| crystal | space group | case | functional | ionisation energy [eV] |
|---|---|---|---|---|
| SiN2 | Pa-3 | (100) surface, ending in N over Si, from the bulk band edges | HSE06 | 7.36 |
| hexagonal LaPO4 | - | (10-10) facet, 2 O termination above LaP, from the bulk band edges | r2SCAN | 7.54 |
| Sr5TeSe4 | I4/m, no. 87 | (110) facet, a half layer of SrTe termination above SrSe, from the bulk band edges | r2SCAN+rVV10 | 5.04 |
| SeO2 | P2_12_12_1, no. 19 | (001) facet, O termination above Se, from the bulk band edges | HSE06 | 9.28 |
| Pb2ZrTiO6 | Cm | (010) surface, ending in half a plane of O over Pb2ZrTiO2, from the bulk band edges | HSE06 | 6.75 |
| BaMnSbF | P4/nmm | (100) surface, ending in BaMnSbF over BaMnSbF, from the bulk band edges | r2SCAN+rVV10 | 3.57 |
| BaTiO3 | C2221 | (001) surface, ending in O (out of BaO3) over Ti, from the bulk band edges | r2SCAN | 8.34 |
| Sr5Bi2Te2S6 | P-3m1 | (0001) surface, ending in Te over Bi, from the bulk band edges | HSE06 | 5.57 |
| Ba4WN4Cl2 | P2_1/m, no. 11 | (001) facet, Ba termination above Cl, from the bulk band edges | r2SCAN+rVV10 | 2.99 |
| YScTe3 | P21/m | (10-2) surface, ending in Te over Te and Sc, from the bulk band edges | HSE06 | 5.60 |
| InMoO4 | Cmmm | (010) surface, ending in O over InMoO2, from the bulk band edges | HSE06 | 6.45 |
| Y2CoRuO6 | P21/c | (010) surface, ending in half a plane of O over half a plane of O and Y, from the bulk band edges | HSE06 | 6.21 |